DFT results

formula, case, theory, remark, result
amorphous SiO2 surface with 4.1 OH groups per nm², "band of the torsion of OH bonded to Si (one mode per cell) at the reacting site before the step O-H* + SiMe3(NEt2) → O-SiMe2(NEt2)* + CH4, 1.5 nm² cell", rev-vdW-DF2, "such values missed their lab check in r2SCAN+rVV10; one small patch, and a learned potential made the glass; less sure, as it couples to atoms that were held", harmonic wavenumber 508 cm-1
Si(100)-(2×1):H with one H bonded to each Si of every dimer, "band of the Mo-O stretch of O bonded to Mo (one mode per cell) at the reacting site after the step Si-H* + MoOCl4 → Si-MoOCl3* + HCl, 1.2 nm² cell", r2SCAN+rVV10, the product may have lower forms, harmonic wavenumber 1014 cm-1; harmonic wavenumber with D in place of H 1014 cm-1
ferroelectric orthorhombic HfO2, "nearest-neighbor Ta_Hf–Si_Hf pair, charge +1, C1 symmetry, local vibrational mode: the highest of 3", r2SCAN meta-GGA, "its lab check passed, but had no case like this; the structure may be metastable in r2SCAN", harmonic wavenumber 877 cm-1; harmonic wavenumber (³⁰Si in place of ²⁸Si at the defect's Si) 868 cm-1; harmonic wavenumber (¹⁸O in place of ¹⁶O at an O 1.67 Å from the defect's Si) 847 cm-1
β-phase Si3N4 (0001) surface with areal densities of 6.0 NH2/nm² and 6.0 NH/nm², "band of the scissor of NH2 bonded to Si (2 modes per cell) at the reacting site after the step N-H* + SiPh(OMe)3 → N-SiPh(OMe)2* + MeOH, 1.5 nm² cell", r2SCAN+rVV10, such values missed their lab check in r2SCAN+rVV10; the product may have lower forms, harmonic wavenumber (intensity-weighted mean) 1526 cm-1; harmonic wavenumber with D in place of H 1145 cm-1